formula & symmetry & measured & functional & shear modulus [GPa] & Young's modulus [GPa] & Poisson ratio & density [g/cm³] & hydrostatic bulk modulus [GPa] & universal anisotropy index \\
\hline
Nb2W & I4/mmm & - & r²SCAN & 43.6 & 122 & 0.40 & 11.9 & 211 & 1.3 \\
tetragonal Ni3 Rh1 & I4/mmm & - & r²SCAN & 103 & 269 & 0.30 & 10.1 & 225 & 0.76 \\
orthorhombic Ag1 Se1 Tl1 & Pnma & density = 8.93 g/cm³ (TiNiSi type, X-ray diffraction) & r²SCAN & 13.1 & 35.7 & 0.37 & 8.74 & 43.9 & 0.68 \\
TaNi3Pd2 & Cmmm & - & r²SCAN & 87.0 & 230 & 0.32 & 12.1 & 216 & 0.54 \\
orthorhombic Ga4 Mg1 Pt2 Sr1 & Amm2 & - & r²SCAN & 35.0 & 91.2 & 0.30 & 8.59 & 74.2 & 0.98 \\
tetragonal Hf1 Mo3 Nb2 & P4/mmm & - & r²SCAN & 50.5 & 140 & 0.38 & 10.5 & 198 & 0.95 \\
tetragonal Ni4 P3 Y2 Zn1 & P$\bar{4}$m2 & - & r²SCAN & 70.0 & 182 & 0.30 & 6.64 & 153 & 0.39 \\
trigonal Ga2 Mg1 Pt2 Sc1 & P$\bar{3}$m1 & - & r²SCAN & 44.4 & 119 & 0.34 & 9.94 & 112 & 0.62 \\
cubic Fe5 Ta1 & F$\bar{4}$3m & - & r²SCAN & 105 & 265 & 0.26 & 9.98 & 182 & 0.09 \\
orthorhombic Bi1 Cu1 Pd1 S3 & P2$_1$2$_1$2$_1$ & - & r²SCAN & 22.8 & 60.7 & 0.33 & 6.45 & 58.2 & 0.94 \\
hexagonal Al6 Ge2 Pt1 & P$\bar{6}$2m & - & r²SCAN & 31.5 & 85.1 & 0.35 & 5.53 & 92.7 & 0.43 \\
tetragonal Cr1 Pt9 Zr2 & P4/mmm & - & r²SCAN & 99.0 & 260 & 0.32 & 17.4 & 235 & 0.33 \\